First-principles data

Compound, Space group, System, Theory, Remark, Result
Os, P63/mmc, neutral Os vacancy, RPBE on r2SCAN geometries, not checked against measurements, defect formation energy 3.08 eV
alpha-trisilicon tetranitride, -, "Nb_Si center, on the 6c site with 4 N neighbours at a mean 1.74 Å, with the pure elements as reservoirs", r2SCAN with HSE06 band edges, not checked against measurements, defect formation energy with EF halfway between the VBM and CBM 2.74 eV; defect charge state q (EF at midgap) 1 e